First-principles data

non-crystalline InGaZnO₄, Ga atom (neighbours O at 1.81, 1.83, 1.84 and 1.89 Å; nearest metal Zn at 3.09 Å; 2.44 Å from the defect) at interstitial H (charge +1; as a hydroxyl; nearest metals Zn at 2.2 Å, Ga at 2.4 Å, In at 2.7 Å, Ga at 2.8 Å and In at 2.9 Å) by r2SCAN (remark: such values missed their lab check; a learned potential made the glass) → C_Q(⁷¹Ga) 18.4 MHz, η (EFG) 0.59
non-crystalline Ga₂O₃, Ga atom (bonded to 5 O; 3.41 Å from the defect) at interstitial H (charge -1; as H on metal; nearest metals Ga at 1.5 Å, Ga at 2.9 Å, Ga at 2.9 Å, Ga at 3.0 Å and Ga at 3.3 Å) by r2SCAN (remark: such values missed their lab check; a learned potential made the glass; usually not the lowest form at this charge) → C_Q(⁷¹Ga) 12.9 MHz, η (EFG) 0.69